| Formula | Space group | Functional | Result |
|---|---|---|---|
| TlMg2InCl6 | C2/c | r2SCAN+rVV10 | ⟨V_Bader⟩(Tl) 30.7 Å^3; ⟨V_Bader⟩(Mg) 6.2 Å^3; ⟨V_Bader⟩(In) 28.7 Å^3; ⟨V_Bader⟩(Cl) 35.8 Å^3 |
| C10H18O5 | C2 | r2SCAN+rVV10 | ⟨V_Bader⟩(C) 7.2 Å^3; ⟨V_Bader⟩(H) 6.1 Å^3; ⟨V_Bader⟩(O) 15.0 Å^3 |
| LiFe3Cl8 | C2/m | r2SCAN+U+rVV10 | ⟨V_Bader⟩(Li) 3.5 Å^3; ⟨V_Bader⟩(Fe) 10.2 Å^3; ⟨V_Bader⟩(Cl) 27.6 Å^3 |
| Ca3Fe4P4 | I-43m | DFT (r2SCAN) | ⟨V_Bader⟩(Ca) 13.4 Å^3; ⟨V_Bader⟩(Fe) 12.2 Å^3; ⟨V_Bader⟩(P) 23.5 Å^3 |
| SrSiAs2 | C2/c | r2SCAN+rVV10 | ⟨V_Bader⟩(Sr) 20.2 Å^3; ⟨V_Bader⟩(Si) 12.9 Å^3; ⟨V_Bader⟩(As) 33.9 Å^3 |
| AgSbOS | P21 | DFT (r2SCAN) | ⟨V_Bader⟩(Ag) 23.0 Å^3; ⟨V_Bader⟩(Sb) 22.7 Å^3; ⟨V_Bader⟩(O) 15.6 Å^3; ⟨V_Bader⟩(S) 25.0 Å^3 |
| La2PdPt3Al4 | P-4m2 | DFT (r2SCAN) | ⟨V_Bader⟩(La) 21.3 Å^3; ⟨V_Bader⟩(Pd) 23.8 Å^3; ⟨V_Bader⟩(Pt) 32.6 Å^3; ⟨V_Bader⟩(Al) 7.8 Å^3 |
| TlOs(PO4)2 | P-3 | DFT (r2SCAN) | ⟨V_Bader⟩(Tl) 31.7 Å^3; ⟨V_Bader⟩(Os) 10.4 Å^3; ⟨V_Bader⟩(P) 2.9 Å^3; ⟨V_Bader⟩(O) 15.3 Å^3 |
| Ba4GeN4 | P-1 | DFT (r2SCAN) | ⟨V_Bader⟩(Ba) 26.1 Å^3; ⟨V_Bader⟩(Ge) 10.5 Å^3; ⟨V_Bader⟩(N) 18.1 Å^3 |
| Tl3Np3ZrS8 | R-3m | r2SCAN+rVV10 | ⟨V_Bader⟩(Tl) 30.8 Å^3; ⟨V_Bader⟩(Np) 20.9 Å^3; ⟨V_Bader⟩(Zr) 12.9 Å^3; ⟨V_Bader⟩(S) 29.6 Å^3 |
| Sr6P3O2 | I4/mmm | r2SCAN+rVV10 | ⟨V_Bader⟩(Sr) 19.5 Å^3; ⟨V_Bader⟩(P) 43.7 Å^3; ⟨V_Bader⟩(O) 17.4 Å^3 |
| Ba2NiF6 | Cmce | r2SCAN+U | ⟨V_Bader⟩(Ba) 23.9 Å^3; ⟨V_Bader⟩(Ni) 11.9 Å^3; ⟨V_Bader⟩(F) 16.1 Å^3 |
| Li3Ge3P7 | P21/m | DFT (r2SCAN) | ⟨V_Bader⟩(Li) 4.0 Å^3; ⟨V_Bader⟩(Ge) 16.1 Å^3; ⟨V_Bader⟩(P) 27.9 Å^3 |
| La3CuSnS7 | P63 | DFT (r2SCAN) | ⟨V_Bader⟩(La) 20.9 Å^3; ⟨V_Bader⟩(Cu) 13.7 Å^3; ⟨V_Bader⟩(Sn) 16.8 Å^3; ⟨V_Bader⟩(S) 27.2 Å^3 |
| Zn2O(SO4) | C2/m | DFT (r2SCAN) | ⟨V_Bader⟩(Zn) 10.0 Å^3; ⟨V_Bader⟩(S) 3.5 Å^3; ⟨V_Bader⟩(O) 14.8 Å^3 |
| C18H12BrNO3 | P1 | r2SCAN+rVV10 | ⟨V_Bader⟩(C) 10.6 Å^3; ⟨V_Bader⟩(H) 6.5 Å^3; ⟨V_Bader⟩(O) 16.1 Å^3; ⟨V_Bader⟩(N) 7.0 Å^3; ⟨V_Bader⟩(Br) 37.0 Å^3 |